When Y2MgIr4Si3 [P-4m2, No. 115] is calculated with DFT (r2SCAN), the Im ε_inter at ħω = 0.5 eV is 41, the Im ε_inter at ħω = 0.75 eV is 28, the Im ε_inter at ħω = 1 eV is 33, the Im ε_inter at ħω = 1.25 eV is 18, the Im ε_inter at ħω = 1.5 eV is 18 and the Im ε_inter at ħω = 2 eV is 17.
We ran r²SCAN+U on MgNiGeO4 [Imma, No. 74] and found that its energy above the convex hull is 43 meV atom⁻¹ and its calculated density is 5.06 g/cm^3.
When Nb2V3Mn [R-3m] is calculated with DFT (r2SCAN), the Bader volume averaged over Nb sites is 16.3 Å³, the Bader volume averaged over V sites is 12.9 Å³ and the Bader volume averaged over Mn sites is 16.4 Å³.
When Ag4Mo2O9 [P-1, No. 2] is calculated with DFT (r2SCAN), the mean atoms-in-molecules (AIM) charge on Ag is 0.89 e, the mean atoms-in-molecules (AIM) charge on Mo is 2.76 e and the mean atoms-in-molecules (AIM) charge on O is -1.01 e.
We ran DFT (r2SCAN) on Zr6BAs2 [P-62m, No. 189] and found that its wavelength at the reflectance minimum is 420 nm and its dip reflectivity R_dip is 38 %.
We ran r²SCAN+rVV10 on C9H7CrO3 [P-1] and found that its computed minimum direct band gap is 2.20 eV.
When C3H7N3O3S [P21/c] is calculated with r²SCAN+rVV10, the Bader volume averaged over C sites is 9.5 Å³, the Bader volume averaged over H sites is 4.4 Å³, the Bader volume averaged over O sites is 17.2 Å³, the Bader volume averaged over N sites is 14.5 Å³ and the Bader volume averaged over S sites is 5.1 Å³.
When La2Ni6B [R-3m, No. 166] is calculated with DFT (r2SCAN), the mean atoms-in-molecules (AIM) charge on La is 1.24 e, the mean atoms-in-molecules (AIM) charge on Ni is -0.32 e and the mean atoms-in-molecules (AIM) charge on B is -0.54 e.
We ran DFT (r2SCAN) on Zr2ZnSi2 [C2/m, No. 12] and found that its elastic shear modulus is 88.4 GPa, its elastic modulus (E) is 219 GPa, its transverse contraction ratio is 0.24, its calculated density is 5.98 g/cm^3, its hydrostatic bulk modulus is 139 GPa and its universal anisotropy index (5G_V/GR + KV/KR − 6) is 0.22.
When Ba2Rh5Sn4 [Fmmm, No. 69] is calculated with DFT (r2SCAN), the Vzz at the Ba nucleus is 9.62 ×10²¹ V/m², the asymmetry parameter η of the Ba EFG tensor is 0.94, the unsigned quadrupole coupling constant (QCC) of Ba is 54.9 MHz, the frequency of the uppermost Ba NQR line is 31.2 MHz, the Vzz at the Sn nucleus is -16.4 ×10²¹ V/m² and the asymmetry parameter η of the Sn EFG tensor is 0.52.
We ran DFT (r2SCAN) on SrPd3P2 [C2/m, No. 12] and found that its electronic DOS at the Fermi energy is 0.43 per eV per atom.
When Mg8ZnIn5 [I-4, No. 82] is calculated with DFT (r2SCAN), the occupation n_3d per Zn atom is 10, the centre of gravity of the occupied Zn 3d states with respect to the Fermi energy is -7.71 eV, the occupation n_5s per In atom is 1.6, the centre of gravity of the occupied In 5s states with respect to the Fermi energy is -5.33 eV, the occupation n_5p per In atom is 2.9 and the centre of gravity of the occupied In 5p states with respect to the Fermi energy is -2.59 eV.
We ran r²SCAN+rVV10 on Bi4InTe7 [P-3m1, No. 164] and found that its elastic constant C11 is 63.1 GPa, its elastic constant C12 is 25.9 GPa, its elastic constant C13 is 20.6 GPa, its elastic constant C33 is 36.9 GPa, its elastic constant C44 is 20.2 GPa and its elastic constant C14 is 9.6 GPa.
We ran DFT (r2SCAN) on NiRu2Pt [Pmm2] and found that its first-neighbor distance r(Ni–Ru) is 2.54 Å, its smallest ruthenium–ruthenium separation d_min is 2.59 Å and its first-neighbor distance r(Ru–Pt) is 2.62 Å.
When TaW2Mo [Imm2, No. 44] is calculated with DFT (r2SCAN), the total DOS at the Fermi energy calculated with SOC is 0.37 per eV per atom.
When La2YbPdPt2Sn3 [Amm2] is calculated with DFT (r2SCAN), the magnitude of the spin contribution to the ytterbium magnetic moment in the presence of SOC is 0.20 μB.